Computed values

When Al2GeLa2S8 (space group Cmc21, #36) is calculated with r2SCAN meta-GGA, the mean on site force constant (La) is 93 N/m, the mean on site force constant (Al) is 223 N/m, the mean on site force constant (Ge) is 251 N/m and the mean on site force constant (S) is 136 N/m.
We ran r2SCAN meta-GGA on BaCuSF (space group P4/nmm) and found that its mean on site force constant (Ba) is 106 N/m, its mean on site force constant (Cu) is 30 N/m, its mean on site force constant (S) is 88 N/m and its mean on site force constant (F) is 68 N/m.
When BO9WY3 (space group P63, #173) is calculated with r2SCAN meta-GGA, the mean on site force constant (Y) is 211 N/m, the mean on site force constant (W) is 690 N/m, the mean on site force constant (B) is 654 N/m and the mean on site force constant (O) is 260 N/m.
When AlO4Sr2 (space group I4/mmm, #139) is calculated with r2SCAN meta-GGA, the mean on site force constant (Sr) is 113 N/m, the mean on site force constant (Al) is 219 N/m and the mean on site force constant (O) is 146 N/m.
We ran r2SCAN+rVV10 on AlIn2S6Y (space group C2/c, #15) and found that its mean on site force constant (Y) is 122 N/m, its mean on site force constant (In) is 145 N/m, its mean on site force constant (Al) is 200 N/m and its mean on site force constant (S) is 128 N/m.
We ran r2SCAN meta-GGA on IrBiP (space group P21/c) and found that its mean on site force constant (Ir) is 273 N/m, its mean on site force constant (Bi) is 182 N/m and its mean on site force constant (P) is 221 N/m.
When CdCrF6 (space group R-3, #148) is calculated with r2SCAN+U, the mean on site force constant (Cd) is 150 N/m, the mean on site force constant (Cr) is 589 N/m and the mean on site force constant (F) is 131 N/m.
We ran r2SCAN meta-GGA on FO4RhS (space group P-1, #2) and found that its mean on site force constant (Rh) is 514 N/m, its mean on site force constant (S) is 1135 N/m, its mean on site force constant (O) is 376 N/m and its mean on site force constant (F) is 176 N/m.
We ran r2SCAN meta-GGA on AsCaP (space group C2, #5) and found that its mean on site force constant (Ca) is 73 N/m, its mean on site force constant (As) is 131 N/m and its mean on site force constant (P) is 138 N/m.
When Ruddlesden-Popper Al2La2O7Sr is calculated with r2SCAN meta-GGA, the mean on site force constant (Sr) is 128 N/m, the mean on site force constant (La) is 224 N/m, the mean on site force constant (Al) is 313 N/m and the mean on site force constant (O) is 188 N/m.
When Hf6NO (space group R-3, #148) is calculated with r2SCAN meta-GGA, the mean on site force constant (Hf) is 195 N/m, the mean on site force constant (O) is 165 N/m and the mean on site force constant (N) is 220 N/m.
When KNaCuSi4O10 (space group P-1) is calculated with r2SCAN meta-GGA, the mean on site force constant (K) is 41 N/m, the mean on site force constant (Na) is 39 N/m, the mean on site force constant (Cu) is 205 N/m, the mean on site force constant (Si) is 770 N/m and the mean on site force constant (O) is 357 N/m.
When half-Heusler HfNiSn (space group F-43m) is calculated with r2SCAN meta-GGA, the mean on site force constant (Hf) is 186 N/m, the mean on site force constant (Ni) is 160 N/m and the mean on site force constant (Sn) is 181 N/m.
When NiV3O8 (space group P1) is calculated with r2SCAN+U, the mean on site force constant (Ni) is 214 N/m, the mean on site force constant (V) is 476 N/m and the mean on site force constant (O) is 238 N/m.
We ran r2SCAN+U on CoN6Na3O12 (space group R-3, #148) and found that its mean on site force constant (Na) is 48 N/m, its mean on site force constant (Co) is 440 N/m, its mean on site force constant (N) is 779 N/m and its mean on site force constant (O) is 400 N/m.
We ran r2SCAN+U on B2GeNiO6 (space group R-3, #148) and found that its mean on site force constant (Ni) is 183 N/m, its mean on site force constant (Ge) is 431 N/m, its mean on site force constant (B) is 629 N/m and its mean on site force constant (O) is 378 N/m.